An interstitial Mo atom in monoclinic HfO₂ in P2₁/c (net spin 1 μB at charge -1 and 0 μB at charge -2) was studied in DD-r2SCAN (remark: the host also self-traps holes; such values missed their lab check), where its vertical photoluminescence energy for hole capture at charge -2 equals 4.94 eV. Within DD-r2SCAN, a substitutional Pd impurity in diamond cubic Si in Fd-3m (net spin 0 μB at charge +2 and 1 μB at charge +1) (remark: such values missed their lab check) is found to have a vertical emission energy for radiative electron capture at charge state +2 of 0.99 eV and a vertical excitation energy from the VBM to the defect level, initial charge state +2 of 0.16 eV. A Hg dopant on a Si site in quartz (SiO₂) in P3₂21 (net spin 1 μB at charge -1 and 0 μB at charge -2, in a metastable form at charge -1) was studied in HSE06 hybrid DFT (remark: such energies were too low in their lab check), where its vertical emission energy for radiative electron capture at charge state -1 equals 3.13 eV, its vertical absorption energy for exciting an electron from the defect at charge -2 to the conduction band equals 5.06 eV, its vertical photoluminescence energy for hole capture at charge -2 equals 2.76 eV and its vertical excitation energy from the VBM to the defect level, initial charge state -1 equals 4.69 eV. Si on N's site next to a vacancy of N in beta-Si3N4 in P63/m (on the N site with 3 Si neighbours at a mean 1.73 Å and the N site with 3 Si neighbours at a mean 1.74 Å, net spin 1 μB at charge +1 and 0 μB at charge 0, in a metastable form at charge 0) was studied in DD-r2SCAN (remark: such values missed their lab check), where its vertical emission energy for radiative electron capture at charge state +1 equals 3.30 eV, its vertical absorption energy for exciting an electron from the defect at charge 0 to the conduction band equals 5.29 eV, its vertical photoluminescence energy for hole capture at charge 0 equals 1.66 eV and its vertical excitation energy from the VBM to the defect level, initial charge state +1 equals 3.66 eV.